Within r²SCAN+rVV10 with HSE06 band edges, the Te_Tl defect in LuTlTe2 [R-3m, No. 166] (optimal growth conditions for forming the defect) is found to have an energy of formation for net charge 0 with the electron chemical potential at the VBM of 0.77 eV and an energy of formation for net charge -1 with the electron chemical potential at the VBM of 0.78 eV.
the (100) FeLaCaSbO6 surface [P1, No. 1] (2 O termination above O, from the bulk band edges) was studied in HSE06 hybrid DFT, where its E_vac − E_CBM equals 2.0 eV.